1. B3N2P (I-4m2, No. 119), under uniaxial strain of +4.5% in the [100] direction, other dimensions fixed: DFT (PBEsol) mean nearest-neighbour (NN) spacing 1.680 Å, shortest P–neighbor distance in the first coordination shell 1.870 Å, maximum first-shell P–neighbour separation r_max 1.901 Å
2. LaYSiSe (R3m), on the lattice of LaYGeSe: DFT (r2SCAN) mean nearest-neighbour (NN) spacing 2.967 Å, mean Si-site bond distance (CN = 6) 2.967 Å
3. SnF4 (I-43m, No. 217), P = 6 GPa: r²SCAN+D3(BJ) (remark: doubtful) mean nearest-neighbour (NN) spacing 1.944 Å, mean Sn-site bond distance (CN = 4) 1.944 Å
4. Hf2TaN (Cmmm, No. 65), keeping the Hf2ZrN lattice: DFT (r2SCAN) mean nearest-neighbour (NN) spacing 2.243 Å, mean Ta-site bond distance (CN = 2) 2.430 Å